Calculated properties

HSE06 run on C3H7CoNO7 (space group P212121, No. 19) finished: largest sphere-integrated Co moment magnitude = 2.64 μ_B
r²SCAN run on NpCuAs2 (space group P4/nmm) finished: EFG Vzz (Cu) = 0.27 ×10²¹ V/m², EFG asymmetry (Cu) = 0.00, magnitude of CQ(Cu) = 1.43 MHz, highest pure quadrupole resonance frequency of copper = 0.716 MHz
HSE06 run on Cr2MnGa intermetallic (space group Imm2, No. 44) finished: theoretical bandgap = 0.00 eV
r²SCAN run on Mg2InSn (space group P4/mmm) finished: average volume per atom = 23.1 Å³/atom
r²SCAN run on Hf2V2Rh intermetallic (space group I4/mmm, No. 139) finished: worst-axis resistivity scaling figure of merit ρ0 × λ = 33.2 ×10⁻¹⁶ Ω m²
r²SCAN run on La8Zn intermetallic (space group I4/mmm, No. 139) finished: La 5d orbital occupancy per atom = 2.4, band center ε_5d − EF of occupied La states = -0.95 eV, La 4f orbital occupancy per atom = 0.1, band center ε_4f − EF of occupied La states = -0.61 eV, Zn 3d orbital occupancy per atom = 10, band center ε_3d − EF of occupied Zn states = -6.86 eV
r²SCAN+rVV10 run on Ni3RhTe8 (space group C2/m) finished: average volume per atom = 23.1 Å³/atom
r²SCAN+rVV10 run on C11H12CoN2O4 (space group P-1, No. 2) finished: n-type DOS effective mass = 10 mₑ, effective DOS Nc (T = 300 K) = 7.9e+20 per cm³, energy distance to the next-lowest conduction band with the same spin orientation = 0.36 eV, hole density-of-states effective mass = 21 mₑ, effective DOS Nv (T = 300 K) = 2.3e+21 per cm³, energy separation to the next valence band of the same spin = 0.05 eV
HSE06 run on Nb3Se5Cl7 (space group P21/m, No. 11) finished: theoretical minimum direct energy gap = 2.04 eV, theoretical electronic band gap Eg with SOC included = 2.00 eV; vs measured: band gap 1.49 eV (monoclinic, 300 K)
r²SCAN run on titanium niobium indium carbide Ti4Nb2In2C (space group I4/mmm, No. 139) (remark: metallic, and in good metals electrons carry most of the heat) finished: bulk-to-shear modulus ratio = 2.01, P-wave velocity VP = 5.97 km/s, shear sound velocity = 3.26 km/s, vm = 3.64 km/s, characteristic Debye temperature Θ = 424 K, minimal lattice thermal conductivity (k_min) = 1.1 W/(m·K)
r²SCAN run on Mg2Al (space group Cmcm) finished: Al 3p orbital occupancy per atom = 3.2, band center ε_3p − EF of occupied Al states = -2.94 eV
r²SCAN run on TaFeRuZn intermetallic (space group F-43m, No. 216) finished: density of states at the Fermi level with spin-orbit coupling = 0.33 per eV per atom, cohesive energy per atom with spin-orbit coupling (SOC) = 5.07 eV atom⁻¹
r²SCAN+rVV10 run on C8H8ClNO2 (space group P21, No. 4) finished: N 2p orbital occupancy per atom = 4.1, centre of gravity of the occupied N 2p states with respect to the top of the valence band = -5.57 eV, Cl 3p orbital occupancy per atom = 5.1, centre of gravity of the occupied Cl 3p states with respect to the top of the valence band = -3.57 eV
r²SCAN+U run on cesium plutonium oxide Cs5PuO6 (space group C2/m, No. 12) finished: energy above the hull (EAH) = 0.0 meV per atom, ρ_calc = 5.91 g/cm3
r²SCAN run on NbNiRuIr (space group Pmmm) finished: ħω_p (intraband, unscreened) = 5.43 eV, smallest eigenvalue of the unscreened plasma frequency tensor = 4.73 eV, lowest plasmon frequency = 13.95 eV, absorptance averaged over the solar spectrum in the opaque limit = 35 %, daylight transmission at 10 nm thickness = 7 %, hyperbolic bandwidth = 0.00 eV
r²SCAN run on sodium manganese scandium selenide Na3MnSc3Se8 (space group R-3m, No. 166) finished: average Bader charge of Na = 0.86 e, average Bader charge of Mn = 1.21 e, average Bader charge of Sc = 1.81 e, average Bader charge of Se = -1.15 e